- Ga₄SnO₈ (space group C2/m, monoclinic), +1.5% biaxial strain in the (100) plane: MACE-MPA-0 (machine-learned potential) E_strain 4.583 meV per atom, average in-plane stress (tensile positive) 4.030 GPa
- ordered GaSb₀.₇₅P₀.₂₅ (space group P4̄3m, cubic): revTPSS (remark: doubtful: it includes the strain energy of another functional's geometry) formation energy from the elements -0.11 eV atom⁻¹
- MgCdZnO₃ (space group P3m1, trigonal), +0.75% uniaxial strain along [1-100]: DFT (PBE) (remark: without LO-TO splitting) ω_max(Γ) 506 cm⁻¹
- PtNiSi₂ (space group Pmc2₁, orthorhombic), +3.6% uniaxial strain along [010], other dimensions held: CHGNet 0.3.0 (machine-learned potential) E_strain 4.861 meV per atom, uniaxial stress (+ tensile, − compressive) 3.046 GPa
- RbPbI₂Br (space group P4/mmm, tetragonal): DFT-LDA calculated minimum direct band gap 1.153 eV
- VNF (space group Cmmm, orthorhombic), on the lattice of NbNF: r2SCAN meta-GGA DOS near EF (about ±0.2 eV) 0.069 states/eV per atom, spin polarization near EF 100 %, largest atomic spin magnetic moment 1.448 μB
- Pt₂Bi (space group P4/nmm, tetragonal), +1% biaxial strain in the (100) plane, other dimensions held: PET-OMAD-S (machine-learned potential) E_strain 3.325 meV per atom, average in-plane stress (tensile positive) 2.674 GPa
- Cu4In3GaO8 (space group C2/m): MACE-MPA-0+D3(BJ) (machine-learned potential) formation energy from the elements -1.31 eV atom⁻¹